Calculated properties

| compound | symmetry | system | theory | A_iso(⁹Be) [MHz] | axial hyperfine constant (A∥ − a_iso)/2 of the ⁹Be nucleus [MHz] | ⁹Be nuclear quadrupolar coupling constant CQ [MHz] | net spin within the atom's Voronoi cell [electrons] |
|---|---|---|---|---|---|---|---|
| aluminum nitride | - | nearest-neighbor Be_Al–Mg_Al pair, charge -1, spin 1/2, about Cs symmetry, nucleus: Be with 4 N at 1.79 to 1.85 Å, part of the defect, 1.83 Å from the atom with the most spin | r2SCAN on HSE06 geometries | 4.81 | -0.74 | 0.43 | -0.005 |
| 4H-SiC | P63mc | Be on Si's site next to P on C's site, 4H polytype, charge 0, spin 1/2, on the hexagonal site of Si and the quasi-cubic site of C, about C1 symmetry, nucleus: Be with 3 C at 1.81 to 1.85 Å and 1 P at 2.12 Å, part of the defect, 2.12 Å from the atom with the most spin | PBEsol on HSE06 geometries | -5.64 | -0.71 | 1.23 | 0.050 |
| cubic boron nitride | F-43m | nearest-neighbor Be_B–Be_B pair, charge -1, spin 1/2, about C2v symmetry, nucleus: Be with 4 N at 1.63 to 1.69 Å, part of the defect, 1.69 Å from the atom with the most spin, mean of 2 alike | DD-PBE0 on HSE06 geometries | 3.20 | -1.59 | 0.76 | 0.026 |